First-principles data

HSE06 gives a Si atom (bonded to 3 O at 1.61 to 1.62 Å and 1 Si at 2.32 Å; 1.4 Å from the defect's centre; 5.1 Å into the amorphous SiO2 from the interface) at an O vacancy (charge 0; 5.3 Å into the amorphous SiO2 from the interface) in a stack of SiO2/Si(001) (remark: one small model of the interface) an IAO partial charge on Si in the ground state of 1.43 e.
HSE06 predicts that a Si atom (bonded to 4 C at 1.84 to 1.99 Å; 0.8 Å into the 4H-SiC from the interface at the Si face (0001) of 4H-SiC) in a stack of SiO2 on the {0001} faces of 4H-SiC (remark: one small model of the interface) has an IAO partial charge on Si in the ground state of 1.00 e.